First-principles data

Task: estimate the TM result for VIr in #221.
Answer: net magnetic moment 0.85 μB per atom

Q: What does SCAN+rVV10 give for LiMgZrAu in #216?
A: The mean electron effective mass is 0.49 electron masses.

Q: What does r²SCAN give for In3Ga3AlAs7 in R3m?
A: The density is 5.203 g/cm³, the mean distance to the nearest neighbour is 2.499 Å, the lattice constant a is 4.141 Å, the lattice constant c is 71.25 Å and the mean distance from the As site to its 4 nearest neighbours is 2.540 Å.

Q: What does r²SCAN give for SrMgCu2 in R-3m?
A: The resistivity times mean free path, ρλ (in the basal plane) is 10.21 10⁻¹⁶ Ω m² and the resistivity times mean free path, ρλ (along c) is 22.42 10⁻¹⁶ Ω m².

Task: estimate the RPA@r²SCAN result for ScAsS in #129.
Answer: formation energy -1.54 eV per atom

Task: estimate the PET-OMat-S (machine-learned potential) result for Cs$_{2}$P$_{2}$SO$_{5}$ in #44 (under biaxial strain of -2% in the (001) plane).
Answer: volume 24.8 Å³ per atom

Task: estimate the r²SCAN result for SbScO$_{3}$ in #160.
Answer: volume 14.9 Å³ per atom

Task: estimate the GGA-PBEsol result for In$_{2}$Al$_{2}$N$_{3}$As in #35 (remark: without LO-TO splitting).
Answer: highest zone-center phonon frequency 608 cm⁻¹

Task: estimate the r²SCAN result for SrCaGa in #129 (remark: without LO-TO splitting).
Answer: highest zone-center phonon frequency 211 cm⁻¹

Task: estimate the PET-MAD-S 1.6 (machine-learned potential) result for AgTi$_{5}$ in #187.
Answer: elastic constant C44 16.74 GPa, Poisson's ratio (Hill average) 0.406, longitudinal speed of sound in a polycrystal 4.716 km/s, transverse speed of sound in a polycrystal 1.876 km/s and elastic Debye temperature 244.6 K

Q: What does TASK give for Ba$_{4}$H$_{4}$At$_{3}$Br in #107?
A: The mean electron effective mass is 0.55 electron masses.

Q: What does GGA-PBEsol give for Al2ScSn in P4/mmm?
A: The density of states within about 0.2 eV of the Fermi level is 0.520 states/eV per atom, the Drude plasma energy (mean over directions) is 6.904 eV, the Drude plasma energy (in the basal plane) is 6.656 eV, the Drude plasma energy (along c) is 7.376 eV, the resistivity times mean free path, ρλ (mean over directions) is 9.246 10⁻¹⁶ Ω m² and the resistivity times mean free path, ρλ (in the basal plane) is 10.11 10⁻¹⁶ Ω m².